Computed values

## SnO$_2$ (#62)
r2SCAN, of the electrons alone results
birefringence magnitude: 0.190
real part of the refractive index: 1.962
measured: SnO2 (cassiterite (rutile), P42/mnm): size of the birefringence 0.097 (at 589 nm); SnO2 (rutile, P42/mnm): refractive index 2.006

## SrNi2P4 (Fddd)
r2SCAN results
maximum phonon frequency ω$_{max}$ at the Gamma point (no NAC): 447 cm^-1
lowest optical phonon frequency: 79 cm^-1
frequency of Sr vibrating in phase with its periodic images: 116 cm^-1

## KBaAu$_2$ (#225)
PBEsol results
computed VBM–CBM gap: 0.00 eV

## Ca$_2$Al$_3$Si (#166)
PBEsol results
mean atomic volume: 19.8 Å^3/atom

## Ca$_2$Pd$_2$Al (#71)
r2SCAN results
300 K resistivity of 8-nm-wide square nanowires calculated with the r²SCAN functional: 12.3 micro-ohm cm

## Sr$_5$Au$_4$ (#14)
r2SCAN results
lowest plasma energy ħω_p over all polarisations: 2.29 eV
solar absorptance of a flat surface: 37 %
plasmonic figure of merit −ε′/ε″ at 633 nm: 1.06
reflectivity R(λ = 633 nm): 69 %
T$_{vis}$ (daylight, 10 nm thick film): 51 %
reflectance difference between polarizations at 633 nm: 5 points

## beta-NbPt$_3$
r2SCAN results
ρ: 17.99 g/cm3
formation energy with respect to competing phases: -77 meV/atom
cohesive energy per atom: 6.59 eV atom⁻¹
electronic density of states at the Fermi level N(E$_F$): 0.40 per eV per atom

## LiLuO$_2$ (#141)
DD-r2SCANH with spin-orbit coupling results
computed VBM–CBM gap: 7.18 eV

## BaHgTe$_2$ (#141)
an independent-particle absorption spectrum (r2SCAN+rVV10, shifted to HSE06's gap) results
birefringence value (Δn) at λ = 589 nm: 0.552
refractive index n (λ = 589 nm): 3.61
computed optical absorption edge minus bandgap: 0.29 eV

## S$_3$O$_8$ (#1)
HSE06 results
computed VBM–CBM gap: 6.38 eV

## Al$_3$O$_3$N (#166)
r2SCAN results
computed VBM–CBM gap: 5.00 eV

## RhIrB$_2$ (#187)
PBEsol results
square-wire resistivity ρ (w = 8 nm, T = 300 K): 12.7 micro-ohm cm